Simulation summary

Compound; Space group; Theory; Niobium 4d density of states at the Fermi energy per eV per niobium atom; Manganese 3d density of states at the Fermi energy per eV per manganese atom; Gallium 4s density of states at the Fermi energy per eV per gallium atom; Gallium 4p density of states at the Fermi energy per eV per gallium atom
NbMnGa2; P4/mmm, tetragonal; r2SCAN; 0.45; 0.38; 0.020; 0.11